Calculations on NbBi2KSe6 in C2/m, monoclinic with r2SCAN yield a hole conductivity effective mass (directional harmonic mean) of 0.625 mₑ.

Calculations on GeO2 in C2/m, monoclinic (+1% uniaxial strain along [001]) with optB88-vdW yield a calculated lowest direct band-gap energy E_dir of 3.649 eV. When unstrained GeO2 (rutile, P42/mnm) is measured, the band gap is 4.68 eV.

With LDA, we obtain for CsCl-type BaO a mean atomic volume of 17.3 Å^3/atom.

Calculations on Au2AgSb in Pmmm, orthorhombic with r²SCAN-L yield a formation energy from the elements of 0.08 eV/atom.

With r2SCAN, we obtain for SnWS4 in P-4m2 (on the lattice of TiSnS4) a calculated band gap of 0.00 eV.

With HSE06, we obtain for Pb2GeBr6 in R-3m, rhombohedral a calculated band gap of 2.87 eV.

Calculations on InCuPtHf in F-43m, cubic with SevenNet-0 (machine-learned potential) yield a formation energy from the elements of -0.56 eV/atom.

Calculations on Ir4Co3 in I4/mmm, tetragonal with PBEsol yield a D_calc of 17.85 g/cc, a ⟨d_NN⟩ of 2.537 Å, a lattice parameter a of 2.659 Å, a unit cell dimension c of 24.88 Å and a ⟨d⟩ from the Co site to its 12 NNs of 2.573 Å.

With LDA, we obtain for SnCd4S3Se2 in I4/mmm, tetragonal (at 1 GPa) a mean atomic volume of 20.9 Å^3/atom.

Calculations on GaAlBAs3 in Cm (on the lattice of GaAlBP3) with r2SCAN yield a B_0 of 148 GPa.

With rVV10, we obtain for C10H10Cl2N2Pd in C2/m, monoclinic (remark: doubtful) a hole conductivity effective mass (directional harmonic mean) of 4.598 mₑ.

Calculations on VTi2SSe5 in P3m1, trigonal with rev-vdW-DF2 yield a DOS within ~0.2 eV of E_F of 0.411 states/eV per atom, a spin polarisation of the electronic states near the Fermi level of 26.97 % and a largest atomic spin magnetic moment of 1.079 Bohr magnetons.

With LDA, we obtain for AlRh4Ti5 in P4/mmm, tetragonal a calculated band gap of 0.00 eV.

Calculations on AlAu5Mn in P4/mmm, tetragonal with SevenNet-l3i5 (machine-learned potential) yield a G_VRH of 14.85 GPa, a VRH Young's modulus of 42.91 GPa, a Poisson's ratio from the Hill-averaged bulk and shear moduli of 0.445, an isotropic aggregate V_P of 3.271 km/s, a transverse elastic wave velocity in the polycrystal of 1.034 km/s and an elastic-constant Debye temperature T_D of 133.2 K.

With AM05, we obtain for Al2Mg3Co6Si in Immm, orthorhombic (at 3 GPa) a DOS within ~0.4 eV of E_F of 0.664 states/eV per atom.

With r²SCAN+D3(BJ), we obtain for AuSn2Sb3 in Cm (Cm order) (remark: doubtful: it includes the strain energy of another functional's geometry) a formation energy from the elements of 0.04 eV/atom.

Calculations on KO3Br in P21/m (on the lattice of KO3Cl) with HSE06 yield a calculated band gap of 5.72 eV.

Calculations on Ti3HfC3Si in R3m, rhombohedral with MACE-MPA-0 (machine-learned potential) yield a B_0 of 185 GPa.

With r²SCAN+D3(BJ), we obtain for GaIn3TeSe3 in R3m, rhombohedral a hole conductivity effective mass (directional harmonic mean) of 0.200 mₑ.

Calculations on ZnHfO3 in R-3 with WC yield an electron effective mass m* of 0.39 mₑ.

With r²SCAN+D3(BJ), we obtain for Zr2HfS2Se4 in P3m1, trigonal a formation energy from the elements of -1.67 eV/atom.

With r²SCAN+D3(BJ), we obtain for Ti4MgCaO10 in Amm2, orthorhombic (+0.5% uniaxial strain along [001]) a hole conductivity effective mass (directional harmonic mean) of 2.388 mₑ, a strain energy of 0.113 meV per atom and an applied uniaxial stress (σ > 0 for tension) of 0.524 GPa.

Calculations on Cu2SiSe3 in P21/c (-1.5% biaxial strain in the (001) plane) with r2SCAN yield an electron effective mass m* of 0.17 mₑ.

Calculations on MgCdSeTe in R3m (+1% biaxial strain in the (10-10) plane) with r2SCAN yield a calculated band gap of 1.41 eV.

Calculations on Ni9YLa2 in R-3m, rhombohedral with SevenNet-0 (machine-learned potential) yield a formation energy from the elements of -0.34 eV/atom.

With PBEsol, we obtain for Ba2PtCuSb2 in P-6m2 a C33 of 73.46 GPa, a C44 of 27.06 GPa, a Poisson's ratio from the Hill-averaged bulk and shear moduli of 0.293, an isotropic aggregate V_P of 3.547 km/s, a transverse elastic wave velocity in the polycrystal of 1.918 km/s and an elastic-constant Debye temperature T_D of 208.6 K.

Calculations on NdOI in P4/nmm (on the lattice of NdOAt) with LDA+U yield a DOS within ~0.2 eV of E_F of 1.254 states/eV per atom, a spin polarisation of the electronic states near the Fermi level of 99.94 % and a largest atomic spin magnetic moment of 2.941 Bohr magnetons.

With GW (G₀W₀@r²SCAN), we obtain for an ultrathin sheet of Ge2SeTe a calculated lowest direct band-gap energy E_dir of 1.094 eV.

Calculations on VAg2CuS3Se in Cm, monoclinic with r2SCAN yield a mean atomic volume of 24.7 Å^3/atom.

With rVV10, we obtain for CSe2 in P42/mnm, tetragonal a mean atomic volume of 28.9 Å^3/atom.

With PBEsol, we obtain for NiCoMoSi6 in Imm2, orthorhombic a DOS within ~0.2 eV of E_F of 0.285 states/eV per atom.

Calculations on Rh4Sb4SeS3 in R3 with PBEsol yield a calculated band gap of 0.82 eV.